Calculated properties

r2SCAN meta-GGA predicts that monoclinic RhY5 (No. 12) has a bulk elastic modulus of 48 GPa.